Crystal  Symmetry  Case  Theory  Remark  Result
Y4ZnGa3  P4/mmm  -  r²SCAN  -  electronic density of states near the Fermi level (within about 0.2 eV) 0.466 states/eV per atom
C11b Cr2Al  -  -  optB88-vdW  -  electronic density of states near the Fermi level (within about 0.2 eV) 0.865 states/eV per atom; mean Fermi speed 2.709 10⁵ m/s
dihafnium sulfide  P6_3/mmc  -1.2% biaxial strain in the (10-10) plane  HSE12s+SOC  doubtful  electronic density of states near the Fermi level (within about 0.2 eV) 0.330 states/eV per atom
ZrNi4Sn  F-43m  -  LDA  -  electronic density of states near the Fermi level (within about 0.2 eV) 0.990 states/eV per atom
PtZn2Si  P6_3/mmc  on the lattice of PtZn2Al  r²SCAN+SOC  -  electronic density of states near the Fermi level (within about 0.2 eV) 0.193 states/eV per atom
Nb6Cu3Ag  Amm2  -1.5% biaxial strain in the (010) plane  r²SCAN  -  electronic density of states near the Fermi level (within about 0.2 eV) 0.562 states/eV per atom; strain energy per atom 6.915 meV/atom; half-trace of the in-plane stress tensor (compression negative) -4.723 GPa
CaPtCuGe2  I-4m2  -  LAK  -  electronic density of states near the Fermi level (within about 0.2 eV) 0.446 states/eV per atom
CrRh4  I4/m  -0.5% uniaxial strain along [100]  r²SCAN+rVV10  -  electronic density of states near the Fermi level (within about 0.2 eV) 0.944 states/eV per atom; spin polarisation near the Fermi level 24.80 %; max. atomic spin moment ms 2.825 Bohr magnetons
SrMg2AuGa  I4mm  -  r²SCAN  -  electronic density of states near the Fermi level (within about 0.2 eV) 0.611 states/eV per atom; isotropically averaged Drude plasma energy 5.487 eV; unscreened plasma energy in the basal plane 5.254 eV; Drude ħω_p (c-axis component) 5.925 eV; bulk resistivity × MFP, directional mean 11.76 10⁻¹⁶ Ω m²; product of resistivity and electron mean free path in the ab plane 11.41 10⁻¹⁶ Ω m²
Hf4N2AsTe  P-6m2  -  PBEsol  -  electronic density of states near the Fermi level (within about 0.2 eV) 0.360 states/eV per atom; polycrystalline shear modulus in the Voigt-Reuss-Hill approximation 97.42 GPa; Hill Young's modulus EH 246.6 GPa; elastic modulus C11 276.4 GPa; elastic modulus C12 103.0 GPa; elastic modulus C13 128.5 GPa
NiCo2Ga3  P4/mmm  -  PBEsol+SOC  -  electronic density of states near the Fermi level (within about 0.2 eV) 0.526 states/eV per atom
Hf2Co3Al  R-3m  -  HSE06  -  electronic density of states near the Fermi level (within about 0.2 eV) 0.367 states/eV per atom; polycrystalline shear modulus in the Voigt-Reuss-Hill approximation 87.62 GPa; Hill Young's modulus EH 225.7 GPa; elastic modulus C11 322.2 GPa; elastic modulus C12 72.05 GPa; elastic modulus C13 113.7 GPa
MgIn3  I4/mmm  -  r²SCAN  -  electronic density of states near the Fermi level (within about 0.2 eV) 0.382 states/eV per atom; mean Fermi speed 12.82 10⁵ m/s
La3FeBi  R3m  +2% biaxial strain in the (0001) plane, other dimensions held  HSE12s+SOC  -  electronic density of states near the Fermi level (within about 0.2 eV) 0.673 states/eV per atom; strain energy per atom 8.927 meV/atom; half-trace of the in-plane stress tensor (compression negative) 2.210 GPa
Pb2CdSeTe2  Imm2  -  LDA  -  electronic density of states near the Fermi level (within about 0.2 eV) 0.162 states/eV per atom
Sc7In  Fm-3m  -  SOGGA  -  electronic density of states near the Fermi level (within about 0.2 eV) 1.402 states/eV per atom
AISe  R-3m  +0.75% uniaxial strain along [1-100]  r²SCAN+rVV10  -  electronic density of states near the Fermi level (within about 0.2 eV) 0.222 states/eV per atom; mean Fermi speed 3.621 10⁵ m/s; strain energy per atom 0.287 meV/atom; uniaxial stress (tension positive) 0.586 GPa
ZrMoSe3Te  P3m1  -  MS2  -  electronic density of states near the Fermi level (within about 0.2 eV) 0.318 states/eV per atom
Cu2GaAlO2Se2  C2  -  PBEsol  -  electronic density of states near the Fermi level (within about 0.2 eV) 0.062 states/eV per atom
TiP4  C2/m  on the lattice of VP4  rSCAN  -  electronic density of states near the Fermi level (within about 0.2 eV) 0.403 states/eV per atom
Y4Zr  I4/m  -  HISS  -  electronic density of states near the Fermi level (within about 0.2 eV) 1.094 states/eV per atom
HfNb2Si6  C222  -  r²SCAN  -  electronic density of states near the Fermi level (within about 0.2 eV) 0.215 states/eV per atom
φ-AgIn2  -  -  LAK  -  electronic density of states near the Fermi level (within about 0.2 eV) 0.376 states/eV per atom
A15 V3Pt  Pm-3n  -0.75% uniaxial strain along [110]  HISS  -  electronic density of states near the Fermi level (within about 0.2 eV) 0.814 states/eV per atom; strain energy per atom 0.634 meV/atom; uniaxial stress (tension positive) -2.100 GPa
Ba2CuZnSn2  P-6m2  -  rSCAN  -  electronic density of states near the Fermi level (within about 0.2 eV) 0.480 states/eV per atom
Z-phase TaCrN  P4/nmm  +0.5% biaxial strain in the (100) plane  r²SCAN  -  electronic density of states near the Fermi level (within about 0.2 eV) 0.339 states/eV per atom; strain energy per atom 0.994 meV/atom; half-trace of the in-plane stress tensor (compression negative) 2.856 GPa
Hg3Zn2Al  Cmmm  -  SOGGA  doubtful: it relaxed to a cell whose proportions differ from the given one's by over 8%  electronic density of states near the Fermi level (within about 0.2 eV) 0.304 states/eV per atom
MgYCu2  Fm-3m  -  SCAN  -  electronic density of states near the Fermi level (within about 0.2 eV) 0.711 states/eV per atom; mean Fermi speed 5.030 10⁵ m/s
CuSnBiTe  R3m  -  MS-PBEl  -  electronic density of states near the Fermi level (within about 0.2 eV) 0.142 states/eV per atom
In2Ga2N3As  Pmm2  +2.4% biaxial strain in the (010) plane  optB86b-vdW  -  electronic density of states near the Fermi level (within about 0.2 eV) 0.119 states/eV per atom
Hf3Ru2Pt  P4/mmm  -  WC  -  electronic density of states near the Fermi level (within about 0.2 eV) 0.569 states/eV per atom
half-Heusler LiAlGe  -  -  PBEsol  -  electronic density of states near the Fermi level (within about 0.2 eV) 0.031 states/eV per atom; polycrystalline shear modulus in the Voigt-Reuss-Hill approximation 52.32 GPa; Hill Young's modulus EH 121.6 GPa; elastic modulus C11 121.2 GPa; elastic modulus C12 29.47 GPa; elastic modulus C44 57.13 GPa